## Cu7Pb (Fm-3m)
PET-OMAD-S (machine-learned potential) results
VRH shear modulus G: 40.02 GPa
Young's modulus (Voigt–Reuss–Hill average): 108.8 GPa
elastic stiffness constant C11: 154.7 GPa
elastic stiffness constant C12: 116.9 GPa
elastic stiffness constant C44: 65.79 GPa
Poisson's ratio (Voigt–Reuss–Hill average): 0.360